Compound; System; Functional; d_min(B–Ru), adsorbate B to surface Ru [Å]; d_min(H–Ru), adsorbate H to surface Ru [Å]; Largest B-H bond length inside the adsorbate [Å]
BH2 adsorbed on Ru(10-15) precovered with 1.8 acac per nm²; 1.69 nm² cell, acac: acetylacetonate; rev-vdW-DF2; 2.10; 1.77; 1.35